Simulation summary

Q: What does DFT-PBE give for bcc Ta?
A: The DOS within ~0.2 eV of E$_F$ is 1.351 states/eV per atom and the average Fermi velocity is 5.873 10⁵ m/s.